Q: What does HSE06 ΔSCF on r2SCAN+rVV10 geometries give for a Si atom (in H2ISi; bonded to 2 H and I, and to Cl of the surface) of reacted SiH2I2 (split into ClH2ISi (with Cl from the slab, with no bond to the surface) and I (on Ge)) on Cl-terminated Si0.5Ge0.5(100)-(2×1) (one Cl per dimer atom) (coverage 0.82 per nm²) (remark: not checked against measurements; one random arrangement of the alloy; other products may be lower)?
A: The chemical shift of the silicon 2p3/2 binding energy relative to Si with 2 H and 2 I neighbours in SiH2I2 vapour is -0.73 eV.

Q: What does r2SCAN ΔSCF on r2SCAN+rVV10 geometries give for a Si atom (in C3H9Si; bonded to 3 C, and to Rh of the surface) of the adsorbed product of the step SiMe3(NMe2) → SiMe3* + NMe2* on bare Rh(111) (coverage 1.01 per nm²) (remark: not checked against measurements; the product may have lower forms)?
A: The core-level Si 2p3/2 binding-energy shift (relative to Si bonded to N and 3 C in gaseous SiMe3(NMe2), after adding the adsorbate-free surface's work function) is -1.67 eV, the initial-state part of the Si 2p3/2 shift (relative to Si bonded to N and 3 C in gaseous SiMe3(NMe2), after adding the adsorbate-free surface's work function) is 0.96 eV and the final-state (screening) part of the Si 2p3/2 shift (relative to Si bonded to N and 3 C in gaseous SiMe3(NMe2), after adding the adsorbate-free surface's work function) is -2.63 eV.

Task: estimate the HSE06 ΔSCF on r2SCAN+rVV10 geometries result for a Si atom (in SiH2; bonded to 2 H, and to 2 O of the surface) of the adsorbed product of the step O-H* + O-SiH3* → (O)2SiH2* + H2 (earlier: SiH3(NiPr2) binds at O-H and loses NiPr2 as HNiPr2) on hydroxylated α-Al2O3(0001) (15.3 bridging OH/nm²) (coverage 0.73 per nm²) (remark: not checked against measurements; the product may have lower forms).
Answer: ΔEB(Si 2p3/2) relative to gaseous SiH3(NiPr2) (reference Si bound to 3 H and N) -0.92 eV

Q: What does r2SCAN ΔSCF on r2SCAN+rVV10 geometries give for a Si atom (bonded to O and 3 C) of intact adsorbed SiMe3(OH) on hydroxyl-covered monoclinic HfO2(-111) with OH densities of 2.3 nm⁻² (terminal) and 2.3 nm⁻² (bridging) (coverage 0.76 per nm²) (remark: not checked against measurements)?
A: The core-level Si 2p3/2 binding-energy shift (relative to Si bonded to O and 3 C in gaseous SiMe3(OH)) is -0.28 eV, the initial-state part of the Si 2p3/2 shift (relative to Si bonded to O and 3 C in gaseous SiMe3(OH)) is 0.78 eV and the final-state (screening) part of the Si 2p3/2 shift (relative to Si bonded to O and 3 C in gaseous SiMe3(OH)) is -1.06 eV.

Task: estimate the PBEsol ΔSCF on r2SCAN+rVV10 geometries result for a Si atom (bonded to 4 Cl, and to O of the surface) of intact adsorbed SiCl4 on bare monoclinic ZrO2(-111) (coverage 0.75 per nm²) (remark: not checked against measurements; at best metastable, as a reacted form is lower).
Answer: Si 2p3/2 BE shift from Si with 4 bonded Cl neighbors in SiCl4 vapor -2.07 eV

Task: estimate the HSE06 ΔSCF on r2SCAN+rVV10 geometries result for a Si atom (in ClH2Si; bonded to 2 H and Cl, and to F of the surface) of reacted SiH2Cl2 (split into ClH2Si (on Al and F) and Cl (on Al)) on AlN(0001) with 0.75 F per top-layer Al atom (coverage 1.00 per nm²) (remark: not checked against measurements; the slab has an unscreened polarization field; other products may be lower).
Answer: chemical shift of the silicon 2p3/2 binding energy relative to Si with 2 H and 2 Cl neighbours in SiH2Cl2 vapour 1.03 eV

Q: What does PBEsol ΔSCF on r2SCAN+rVV10 geometries give for a Si atom (in C3H9Si; bonded to 3 C, and to Si of the surface) of reacted SiMe3(NHSiMe3) (split into C3H9Si (on Si) and C3H10NSi (on Si)) on clean NiSi(010) (Pnma setting, b the shortest axis) (coverage 0.44 per nm²) (remark: not checked against measurements; the thin slab distorts; the surface is metastable, as it has a lower form; other products may be lower)?
A: The core-level Si 2p3/2 binding-energy shift (relative to Si bonded to N and 3 C in gaseous SiMe3(NHSiMe3), after adding the adsorbate-free surface's work function) is -1.51 eV.

Task: estimate the r2SCAN ΔSCF on r2SCAN+rVV10 geometries result for a Si atom (in C4H12NO3Si; bonded to 2 H and N, and to O of the surface) of the adsorbed product of the step O-SiH2(NEt2)* + O3 → O-SiH2(NEtCHMe-OOOH)* (earlier: SiH2(NEt2)2 binds at O-H and loses NEt2 as HNEt2) on α-cristobalite SiO2 (101) with silanol number αOH = 4.9 nm⁻² (single silanols) (coverage 0.61 per nm²) (remark: not checked against measurements; the product may have lower forms).
Answer: ΔEB Si 2p3/2 relative to SiH2(NEt2)2 in the gas phase, Si with 2 H and 2 N neighbours 1.13 eV, initial-state part of the Si 2p3/2 shift (relative to Si bonded to 2 H and 2 N in gaseous SiH2(NEt2)2) 1.48 eV and final-state (screening) part of the Si 2p3/2 shift (relative to Si bonded to 2 H and 2 N in gaseous SiH2(NEt2)2) -0.35 eV